| Crystal | Space group | Case | Theory | Result | experimental value |
|---|---|---|---|---|---|
| hexagonal PbTe | P63/mmc, no. 194 | - | DFT-HSE06 | unit-cell parameter a 4.529 Å; c lattice constant 7.915 Å; theoretical density 7.909 g/cm3; average nearest-neighbor distance ⟨dNN⟩ 3.279 Å; minimum distance from Te to its nearest neighbors 3.279 Å; distance from Te to its farthest first-shell neighbor 3.279 Å | PbTe (Fm-3m): density = 8.2379 g/cm³ (single crystal, 303.2 K) |
| tetragonal Ni2Pt7Cu5W2 | I-42m, no. 121 | - | DFT-r2SCAN | unit-cell parameter a 5.373 Å; c lattice constant 15.17 Å; theoretical density 16.44 g/cm3; average nearest-neighbor distance ⟨dNN⟩ 2.637 Å | - |
| tetragonal Re4W2Nb | I4mm, no. 107 | - | DFT-r2SCAN | unit-cell parameter a 3.141 Å; c lattice constant 22.09 Å; theoretical density 18.37 g/cm3; average nearest-neighbor distance ⟨dNN⟩ 2.699 Å | - |
| Ti2Rh2Co2ZnAl | P-4m2 | P-4m2 order with 100% unlike pairs | DFT-r2SCAN | unit-cell parameter a 4.191 Å; c lattice constant 5.928 Å; theoretical density 8.160 g/cm3; average nearest-neighbor distance ⟨dNN⟩ 2.560 Å | - |